* Mo4SeTe7 (Pm): rVV10 formation energy from the elements -0.22 eV per atom
* TiVSi₄ (Amm2): revTPSS (remark: doubtful: it includes the strain energy of another functional's geometry) formation energy from the elements -0.56 eV per atom
* SnGe₇ (Pmm2): rSCAN (remark: doubtful: it includes the strain energy of another functional's geometry) formation energy from the elements 0.04 eV per atom
* VAlO₃ (R32): LAK (remark: doubtful: it includes the strain energy of another functional's geometry) formation energy from the elements -2.99 eV per atom
* NaCuMgTe₂ (P-4m2): PET-OMat-S (machine-learned potential) formation energy from the elements -0.49 eV per atom
* In₈Sb₅As₃ (Pm): DFT-LDA formation energy from the elements -0.12 eV per atom
* Al₃InP₄ (Amm2), Ima2 order: DFT (PBE) formation energy from the elements -0.51 eV per atom
* HfAuGe (I4/mmm): vdW-DF2 (remark: doubtful: it includes the strain energy of another functional's geometry) formation energy from the elements -0.05 eV per atom